{"formula": "vapor-phase conversion of HfF4 and Si2H6 into HfHF3 and SiH3SiH2F by exchange of ligands", "xc": "r²SCAN-D4//ωB97X-D3(BJ)", "remark": "not checked against measurements; the saddle lies below the separated products", "activation enthalpy at 298 K (from separated reactants, singlet path) [kJ/mol]": 85.2}
{"formula": "KAu4Sn6", "sg": "Fddd", "case": "r2SCAN structure, axes a < b < c", "xc": "LAK + Boltzmann transport with a constant relaxation time", "remark": "the same calculation in r2SCAN missed its lab check on Hall coefficients for a constant mean free path; so anisotropic that a polycrystal's value can lie far from the mean", "ordinary weak-field Hall coefficient at 295 K (negative if electron-like) (field along a) [×10⁻¹⁰ m³/C]": 9.15, "ordinary weak-field Hall coefficient at 295 K (negative if electron-like) (field along b) [×10⁻¹⁰ m³/C]": 9.70, "ordinary weak-field Hall coefficient at 295 K (negative if electron-like) (field along c) [×10⁻¹⁰ m³/C]": 1.52, "ordinary weak-field Hall coefficient at 295 K (negative if electron-like) (averaged over directions) [×10⁻¹⁰ m³/C]": 6.79}
{"formula": "the gas-phase dissociation GaBr3(PMe3) → GaBr3 + PMe3", "xc": "ωB97M-V//ωB97X-D3(BJ)", "remark": "not checked against measurements", "bond dissociation energy at 0 K [eV]": 1.50}
{"formula": "I loss from SiH2I2* to give SiH2I* and I* on Si-terminated C49-TiSi2(021) (a axis shortest, b axis longest)", "xc": "harmonic transition-state theory on RPBE//rev-vdW-DF2", "remark": "it probably has a faster way to split; the saddle is mainly another motion than the bond's breaking; further bonds break past the saddle; the reactant is unbound in this method, so this means little", "log10 of the forward rate constant in s⁻¹ (200 °C)": 9.5, "log10 of the forward rate constant in s⁻¹ (300 °C)": 9.9, "log10 of the forward rate constant in s⁻¹ (400 °C)": 10.2}
{"formula": "breakup of the free negative ion SeO3⁻ into SeO2 and O⁻ fragments", "xc": "ωB97M-V//ωB97X-D3(BJ)", "remark": "not checked against measurements", "dissociation energy at 0 K [eV]": 3.83}
{"formula": "orthorhombic W2CoB2", "sg": "Immm, #71", "case": "r2SCAN structure, axes a < b < c", "xc": "DFT (PBEsol)", "mean Fermi velocity [×10⁵ m/s]": 4.14}
{"formula": "interstitial hydrogen in amorphous Ga2O3", "case": "180-atom sample no. 3, Fermi level at the conduction band minimum, against ½H2", "xc": "DD-PBE0", "remark": "a learned potential made the glass; not checked against measurements; includes a lasting rearrangement of the glass", "formation energy at the most stable site (charge -1, as a hydroxyl beside two trapped electrons) [eV]": -0.45}
{"formula": "dissociation step *CHNH2 → *NH2 + *CH on the (110) facet of W", "xc": "r²SCAN+rVV10//rev-vdW-DF2", "remark": "the same calculation in rev-vdW-DF2 missed its lab check", "activation barrier from the adsorbed reactant [eV]": 0.49}
{"formula": "cyclo[C(CHCH)CHCHCHCH]* + * → cyclo[C(CHC)CHCHCHCH]* + H* over Ir(111)", "xc": "rev-vdW-DF2", "remark": "this method missed its lab check", "activation barrier from the adsorbed reactant [eV]": 0.56}
{"formula": "180° DW on (11-20) in wurtzite-type Al0.583Mg0.208Ti0.208N", "case": "the armchair inversion boundary, one random arrangement of 240 sites", "xc": "r²SCAN on r²SCAN+rVV10 geometries", "remark": "not checked against measurements", "wall energy [mJ/m²]": 218, "mean barrier for the wall to move one step, held flat [mJ/m²]": 206}
{"formula": "bare Al(111)", "case": "O atom (in MoO2; bonded to Mo, and to 2 Al of the surface; one of 2 alike) of the adsorbed product of the step MoO2Cl* → MoO2* + Cl* (earlier: MoO2Cl2 dissociates at its bond to Cl), coverage 0.91 per nm²", "xc": "PBEsol ΔSCF on r²SCAN+rVV10 geometries", "remark": "its lab check passed, but had no case like this; the product may have lower forms", "core-level O 1s binding energy (from the Fermi level, calibrated to one measured line) [eV]": 530.35}
{"formula": "a-InGaO (In:Ga = 1:5)", "case": "H atom (of a hydroxyl; nearest O at 0.967 and 2.27 Å; its O has Ga at 1.89 Å (which has 4 O), Ga at 2.00 Å (5 O)) at interstitial H (charge +1; as a hydroxyl; nearest metals Ga at 2.5 Å, Ga at 2.5 Å, Ga at 2.7 Å, Ga at 2.8 Å and Ga at 3.1 Å)", "xc": "HSE06 on r²SCAN geometries", "remark": "such values missed their lab check, which had only other elements; a learned potential made the glass", "quadrupole coupling C_Q of ²H [MHz]": 0.292, "field-gradient asymmetry η": 0.07}
{"formula": "a-InGaZnO (In:Ga:Zn = 2:1:2) with one O atom replaced by N", "case": "charge +1, as N bonded to an O, with O bonded to Ga at 1.98 Å, In at 2.26 Å, In at 2.42 Å, and N bonded to Ga at 1.95 Å, In at 2.18 Å, In at 2.25 Å", "xc": "DFT (r2SCAN)", "remark": "a learned potential made the glass", "O-N bond length [Å]": 1.566, "highest harmonic wavenumber of the defect's atoms, with the host held [cm-1]": 699, "Bader charge of that O [e]": -0.89, "Bader charge of that N [e]": -0.92}
{"formula": "cubic InP", "sg": "F-43m, #216", "case": "in uniaxial strain normal to (100), lateral lattice held", "xc": "DFT (r2SCAN)", "volume change (at 1.2% tensile strain) [%]": 1.2, "volume change (at 3% tensile strain) [%]": 3.0, "volume change (at 6% tensile strain) [%]": 6.0, "volume change (at 9% tensile strain) [%]": 9.0, "volume change (at 12% tensile strain) [%]": 12.0, "volume change (at 15% tensile strain) [%]": 15.0}
{"formula": "low-density non-crystalline InGaZnO4 (mass density 5.24 g/cm³)", "case": "O atom (bonded to 2 Ga and 1 Zn; 3.00 Å from the defect) at interstitial H (charge -1; as H on metal; nearest metals Ga at 1.6 Å, Ga at 2.5 Å, In at 2.7 Å, Ga at 3.2 Å and Ga at 3.8 Å)", "xc": "DFT (r2SCAN)", "remark": "not checked against measurements; a learned potential made the glass; usually not the lowest form at this charge; without the cell's charged background, about 0.2 eV higher per unit of positive charge; with the core hole its sign may differ", "initial-state O 1s binding-energy shift (relative to its element's mean in the defect-free film) [eV]": -0.05, "initial-state O 1s binding-energy shift (relative to the same atom without the defect) [eV]": 0.02}
{"formula": "reaction Ru(cyclo[C(C(CH3)2)CHCHC(CH3)CHCH])(tmm)* → Ru(tmm)* + cyclo[C(C(CH3)2)CHCHC(CH3)CHCH]* on Ru(0001)", "case": "tmm: trimethylenemethane", "xc": "harmonic transition-state theory on r²SCAN+rVV10//rev-vdW-DF2", "remark": "the same calculation in rev-vdW-DF2 missed its lab check on barriers", "log10 of the forward rate constant in s⁻¹ (200 °C)": 3.7, "log10 of the forward rate constant in s⁻¹ (300 °C)": 5.1, "log10 of the forward rate constant in s⁻¹ (400 °C)": 6.2, "log10 of the backward rate constant in s⁻¹ (300 °C, per site at unit coverages)": -0.4}
{"formula": "HF2⁻-induced splitting of Si(SiH3)2(OH)-GeH3 (SiGe model cluster) at its Si–Ge bond under aqueous conditions", "case": "3 further explicit waters, etchant at 1 mol/L, associative path", "xc": "ωB97M-V/SMD//B3LYP-D4", "remark": "this method missed its lab check", "electronic energy of the reactant complex relative to the separated reactants [kJ/mol]": -42.3, "electronic energy of the first transition state relative to the separated reactants (Si-F forms and 2 H transfers) [kJ/mol]": -14.1, "electronic energy of the first intermediate relative to the separated reactants (adduct) [kJ/mol]": -25.1, "electronic energy of the second intermediate relative to the separated reactants (with the bond broken and a new group on the center) [kJ/mol]": -24.9, "electronic energy of the third transition state relative to the separated reactants (H transfer) [kJ/mol]": -16.9, "electronic energy of the product complex relative to the separated reactants [kJ/mol]": -133.8}
{"formula": "gas-phase protolysis Mo(CH2CHCH2)Cp(CO)2 + N2H4 → Mo(CH2CHCH2)(NH2NH)(CO)2 + CpH", "xc": "transition-state theory with Eckart tunneling on r²SCAN-D4//ωB97X-D3(BJ)", "remark": "the same calculation in ωB97M-V missed its lab check on rates", "log10 of the rate constant in cm³ molecule⁻¹ s⁻¹ (100 °C, high-pressure limit)": -30.6, "log10 of the rate constant in cm³ molecule⁻¹ s⁻¹ (200 °C, high-pressure limit)": -27.2, "log10 of the rate constant in cm³ molecule⁻¹ s⁻¹ (300 °C, high-pressure limit)": -25.0, "log10 of the rate constant in cm³ molecule⁻¹ s⁻¹ (400 °C, high-pressure limit)": -23.4}
{"formula": "clean silicon (001) 2×1 surface under an equibiaxial in-plane strain of +1.5%", "case": "reaction Sb (second layer) + Si (top layer) → Sb (top layer) + Si (second layer) (direct exchange between the top two layers; the two bonded atoms swap places directly, with no adatom or vacancy to help), 2.44 nm² cell", "xc": "r²SCAN+rVV10", "remark": "a bare dimer is flat rather than buckled in some state; on this stretched face a flat dimer may be lower", "zero-point correction to the reaction energy [eV]": 0.02}
{"formula": "Ge-terminated Si(001)-(2×1), clean apart from the reaction site, with Ge as the top atomic layer", "case": "reaction GeH2* → GeH* + H* (decomposition of an adsorbed fragment; the group's H moves to a surface Ge atom that is bonded to its site) bridging neighbouring atoms of two dimers in one row (Ge and Ge), 2.36 nm² cell", "xc": "RPBE//r²SCAN+rVV10", "remark": "r2SCAN+rVV10 missed its lab check on barriers; a lower path may exist; the reference surface relaxed to a lower form", "activation barrier [eV]": 1.02, "reverse barrier [eV]": 0.97}
{"formula": "gas-phase dissociative ionization e⁻ + SiF3(NEtMe) → SiF2(NEtMe)⁺ + F + 2 e⁻", "xc": "CCSD(T)//ωB97X-D3(BJ)", "remark": "not checked against measurements", "thermochemical threshold energy at 0 K [eV]": 14.02}
{"formula": "bare, unpassivated (10-10) GaN", "case": "O atom (in CH3O; bonded to C, and to Ga of the surface) of reacted MeOH (split into CH3O (on Ga) and H (on N)), coverage 1.01 per nm²", "xc": "PBEsol ΔSCF on r²SCAN+rVV10 geometries", "remark": "its lab check passed, but had no case like this; other products may be lower", "core-level O 1s binding energy (from the vacuum level of the adsorbate-free surface, calibrated to one measured line) [eV]": 535.53}
{"formula": "BH* → B* + H* on F-precovered Rh(111) (13.9 F/nm²)", "case": "1.01 nm² cell", "xc": "rev-vdW-DF2", "remark": "this method missed its lab check on clean surfaces' barriers; only an estimate, as no saddle converged", "energy of the transition state less that on the clean surface, both relative to the gas [eV]": 2.68}
{"formula": "clean CoSi2(111) surface with Si–Co–Si trilayer termination", "case": "F atom (in C2F3O; bonded to C; one of 3 alike) of reacted CF3COOH (split into OH (on Co and Si) and C2F3O (on Co and Si)), coverage 0.91 per nm²", "xc": "r²SCAN+rVV10", "remark": "other products may be lower", "bond length F-C [Å]": 1.34, "height above the adsorbate-free surface's top heavy atom [Å]": 3.2}
{"formula": "water attack on cluster-modeled GaP (Ga(OH)2(H2O)-PH2) with Ga-P bond rupture in aqueous solution", "case": "3 further explicit waters, in pure water, hydrolysis", "xc": "PBE0-D3(BJ)/SMD//B3LYP-D4", "remark": "this method missed its lab check; includes the metal's uptake of water; the metal may hold too few waters", "Gibbs energy of the reactant complex relative to the separated reactants (25 °C) [kJ/mol]": -13.2, "Gibbs energy of the first transition state relative to the separated reactants (H transfer, 25 °C) [kJ/mol]": 44.8, "Gibbs energy of the intermediate relative to the separated reactants (with the bond whole and no new group other than water on the metal, 25 °C) [kJ/mol]": 8.9, "Gibbs energy of the product complex relative to the separated reactants (25 °C) [kJ/mol]": -8.4}
{"formula": "amorphous Si3N4 with 4.3 NH2 and 4.3 NH per nm²", "case": "AlCl3 adsorbed, 1.16 nm² cell, gas at 10 Pa", "xc": "transition-state theory on rev-vdW-DF2//r²SCAN+rVV10", "remark": "not checked against measurements; one patch of a glass that a learned potential made; the slab has a lower form", "log10 of the equilibrium fractional coverage by the intact molecule, ignoring reactions (250 °C)": 0.0}
{"formula": "gas-phase ion-pair formation e⁻ + Hf(CH2tBu)Cl3 → HfCl3⁻ + CH2tBu⁺ (rearranged) + e⁻", "xc": "ωB97M-V//ωB97X-D3(BJ)", "remark": "not checked against measurements", "thermochemical threshold energy at 0 K [eV]": 8.34}
{"formula": "the gas-phase dissociative ionization e⁻ + NbCl4(NCO) → NbCl4⁺ + NCO + 2 e⁻", "xc": "r²SCAN-D4//ωB97X-D3(BJ)", "remark": "not checked against measurements", "thermochemical threshold energy at 0 K [eV]": 10.90}
{"formula": "interstitial Zn atom in amorphous hydrogenated silicon carbonitride, a-SiCN:H, containing 21 at.% H", "case": "Fermi level at mid-gap", "xc": "PBEsol on r²SCAN geometries", "remark": "not checked against measurements; the glass is a bond-switching model; no lower charge was tried; the guest binds to a flaw of the glass in some cells", "most stable charge state [e]": 0.00}
{"formula": "Mo(CO)6 adsorbed on Mo/N-terminated β-Mo2N(001)", "xc": "optB88-vdW//rev-vdW-DF2", "remark": "the same calculation in rev-vdW-DF2 missed its lab check", "adsorption energy (negative if bound) [eV]": -3.45, "formation energy (against Mo(s), CH4(g), H2O(g) and H2(g)) [eV]": 7.28}
{"formula": "the gas-phase dissociative ionization e⁻ + RuCpCl → RuCl + Cp⁺ + 2 e⁻", "xc": "ωB97M-V//ωB97X-D3(BJ)", "remark": "not checked against measurements; unsure, as CCSD(T) disagrees", "thermochemical threshold energy at 0 K [eV]": 12.55}
{"formula": "a-In–Ga–Zn–O with cation ratio In:Ga:Zn = 3:1:1", "case": "O atom (bonded to 3 In and 1 Zn; 3.16 Å from the defect) at an O vacancy (charge +2; the missing O was bonded to 2 In and 1 Zn; nearest metals In at 2.6 Å, In at 2.6 Å, Zn at 2.9 Å, Ga at 3.1 Å and In at 3.5 Å)", "xc": "LAK on r²SCAN geometries", "remark": "such values missed their lab check; a learned potential made the glass; includes a lasting rearrangement of the glass", "quadrupole coupling C_Q of ¹⁷O [MHz]": 1.33}